{"compound": "K2BaMo2O8", "space_group": "R-3m", "system": "+1% uniaxial strain along [1-100]", "method": "DFT-r2SCAN", "theoretical smallest direct gap [eV]": 5.029}
{"compound": "HfCo2Cu", "space_group": "P4/mmm, No. 123", "system": "at the lattice parameters of HfRh2Cu", "method": "MACE-MPA-0 (machine-learned potential)", "remark": "without LO-TO splitting", "highest Γ-point phonon frequency [cm⁻¹]": 165}